Computed values

compound & symmetry & method & result \\
\hline
Y₂CuGa & P2₁/m & r2SCAN meta-GGA & shear modulus 35.7 GPa; Young's modulus 91.3 GPa; Poisson ratio 0.28; density 5.66 g/cm³; hydrostatic bulk modulus 67.7 GPa; universal anisotropy index 1.0 \\
K₂CaHgSb₂ & Ibam & r²SCAN+rVV10 & energy above hull 34 meV/atom; cohesive energy 2.41 eV/atom; density 4.51 g/cm³; formation energy with spin-orbit coupling -0.691 eV/atom \\
NaAg2AsCl6 & R3 & r²SCAN+rVV10 & electron density of states mass 3.0 m_e; effective density of conduction states at 300 K 1.3e+20 per cm³; distance to the next conduction band 0.13 eV; hole mass 6.7 m_e; hole density of states mass 14 m_e; effective density of valence states at 300 K 1.3e+21 per cm³ \\
KGaSn₂F₈ & P1̄ & HSE06 hybrid DFT & computed band gap 4.8 eV \\